Simulation summary

Task: estimate the PBEsol result for Ba2BrLuO3 (P4/nmm, no. 129) (remark: without LO-TO splitting).
Answer: highest Γ-point phonon frequency 582 cm-1